| crystal | symmetry | case | method | remark | result |
|---|---|---|---|---|---|
| Si4O5N2 on Si(001) | - | Si dangling bond (backed by three Si, a centre of the Pb family) with added S near the interface, 0.9 Å into the Si from interface 1 | r2SCAN | one site in one model; the site was built around H, so may be tight; a lower structure may be missing; a nearby site is lower; a lower state of another sort isn't counted; not checked against measurements | S binding energy at fixed charge state q = -1 (free-atom reference, positive = bound) 3.29 eV; BE relative to gas-phase atomic S (EC − EF = 0 in Si, positive = favorable binding) 3.22 eV |
| gaseous NbO2(OH) | - | name: hydroxodioxoniobium | ωB97M-V without VV10//ωB97X-D3(BJ) | - | magnitude of the dipole moment 4.68 D |
| 4H-SiC | #186 | vacancy-vacancy pair (V_C–V_C), 4H polytype, charge -1, spin 1/2, on the quasi-cubic site of C and the quasi-cubic site of C, about C1 symmetry, nucleus: Si with 2 C at 2.14 to 2.16 Å and 3 Si at 2.33 to 2.45 Å, 3.91 Å from the atom with the most spin | PBEsol on HSE06 geometries | - | site spin magnetisation (Voronoi-cell integration) 0.032 electrons |
| Ge-I | - | indium-hydrogen pair (In_Ge–H_i), at the measured lattice, charge 0, Cs symmetry, local vibrational mode: the 3rd highest of 3, a bend or wag of H across its bonds to Ge and In | HSE06 | the cell may be too small | harmonic vibrational frequency (64-site supercell, single k-point) 393 cm-1 |
| Si44N62H26 model of a-SiN:H with 20% hydrogen content | - | one Kr atom, TS structure at one cell's bottleneck, ring: 8 Si and 8 N, center to nearest atom of undisturbed glass: 1.32 Å, shortest contact: Kr–H 2.33 Å | r2SCAN+rVV10 | the glass is a bond-switching model | largest harmonic wavenumber of the guest species with the host immobilized 240 cm-1; 2nd highest harmonic vibrational wavenumber of the guest in the rigid glass 160 cm-1 |
| anatase-type TiO2 with Hf occupying 1 of the Ti sites in 8 formula units | - | (101) film at -2% biaxial strain, space group Cm, the ideal anatase cell's axes, single domain at 0 K and fixed strain | PBEsol | the same calculation in r2SCAN+rVV10 missed its lab check; the cell is polar, so this may be a frozen ferroelectric's response | static relative permittivity εr (lowest principal value) 23.0; intermediate principal value of the static permittivity tensor 45.3; largest principal component of the total (electronic + ionic) static dielectric tensor 74.2 |
| H2_ads on rhodium (211) | - | - | r2SCAN+rVV10//rev-vdW-DF2 | the same calculation in rev-vdW-DF2 missed its lab check on binding energies; the slab's lower magnetic state isn't used | G_ads (harmonic), 10 Pa, 200 °C 0.16 eV; G_ads (harmonic), 10 Pa, 300 °C 0.35 eV; G_ads (harmonic), 10 Pa, 400 °C 0.54 eV |
| Ru(0001), with a quarter layer of O in hcp hollows (2×2) | - | Cl atom (bonded to Mo, and to 2 Ru of the surface) of intact adsorbed MoOCl4, coverage 0.99 per nm² | r2SCAN on r2SCAN+rVV10 geometries | at best metastable, as a reacted form is lower | ground-state partial charge on Cl from Bader analysis -0.43 e; atoms-in-molecules (AIM) charge on Cl with the core vacancy present and its charge counted 0.00 e; Bader electrons gained by the adsorbate upon core-hole creation (overestimates the charge transfer) 0.68 |
| the gas-phase dissociation SiClBr2I → SiBr2I + Cl | - | - | r2SCAN-D4//ωB97X-D3(BJ) | not checked against measurements | BDE(0 K) 4.28 eV |
| two-atom system of uncharged Ar and Sr in free space | - | lowest of the calculated electronic states | scalar-relativistic r2SCAN | - | E_HOMO at R = 3.25 Å -3.34 eV; E_HOMO at R = 3.5 Å -3.40 eV; E_HOMO at R = 3.75 Å -3.45 eV; E_HOMO at R = 4 Å -3.49 eV |
| AlN | #186 | (11-20) cleavage, wurtzite, cleaved across the 1.55 Å interlayer spacing, mixed Al/N termination on both faces | r2SCAN | - | cohesive stress at a rigid separation of 0.15 Å 27.3 GPa; cohesive stress at a rigid separation of 0.3 Å 40.8 GPa; cohesive stress at a rigid separation of 0.45 Å 45.6 GPa; cohesive stress at a rigid separation of 0.51 Å 45.9 GPa; cohesive stress at a rigid separation of 0.6 Å 45.2 GPa; cohesive stress at a rigid separation of 0.8 Å 40.3 GPa |
| unsupported (110) nanosheet comprising 6 cationic layers of t-ZrO2 (P42/nmc) | - | indexed using lattice parameters 3.6, 3.6 and 5.2 Å, 2×1 simulation cell, nothing adsorbed, symmetry-restricted geometry | r2SCAN+rVV10 | not checked against measurements; keeps its phase only while its symmetry is held | in-plane surface stress τ in the direction of the 10.17 Å cell vector (positive in tension) -1.25 N/m; surface stress σs perpendicular to the 10.17 Å cell vector (negative if compressive) 1.27 N/m; unsigned shear surface stress along the cell's 10.17 Å side 0.79 N/m |
| N at the coincidence interface of Ru(0001) with N-terminated WC-type TaN(0001) | - | one solute atom per 1.01 nm², with TaN strained 2.2% and 2.2% to fit a 16:13 surface-cell match at 13.9° rotation | PBEsol | the same calculation in r2SCAN missed its lab check; an idealized interface, with no sites tried inside the TaN; the fracture surfaces are metastable | Rice-Wang embrittlement energy per solute atom, signed negative for embrittlers and positive for cohesion enhancers, solute ending up on the Ru fracture surface -2.45 eV |
| amorphous InGaZnO4 cooled from the melt at 3 K/ps | - | Ga atom (bonded to 4 O; 3.34 Å from the defect) at an O vacancy (charge +2; the missing O was bonded to 2 In, 1 Ga and 1 Zn; nearest metals In at 2.0 Å, Zn at 2.1 Å, Ga at 2.3 Å, In at 2.8 Å and In at 2.8 Å) | r2SCAN | such values missed their lab check; a learned potential made the glass; includes a lasting rearrangement of the glass | ⁷¹Ga NMR quadrupolar coupling parameter C_Q 24.3 MHz; η (EFG) 0.32 |
| reaction of [Pb(H2O)6]²⁺ with C2H3O2⁻ in water to give [Pb(C2H3O2)(H2O)3]⁺ and 3 H2O | - | ligand, in any protonation state: acetate | ωB97M-V/SMD//B3LYP-D4 with no outer waters | this method missed its lab check; the method's mean absolute error on like measurements is 8.1 log units | base-10 logarithm of the binding constant K at 25 °C 9.8; ΔG° of reaction at 25 °C -55.7 kJ/mol |
| OSG (SiCOH) with a Si-CH2-Si to Si-O-Si ratio of 1:3 (Si32C16O48H32 cell) | - | one CO molecule | rev-vdW-DF2 on r2SCAN+rVV10 geometries | not checked against measurements; the glass is a bond-switching model; in some cells the top is approximate, as no saddle converged | energy barrier for permeation from the gas phase to the highest saddle point on the most favourable path through the glass, median across 5 simulation cells 0.64 eV; median diffusion barrier over 5 cells (highest point on the lowest-barrier path through the glass, relative to the lowest-energy site) 0.92 eV |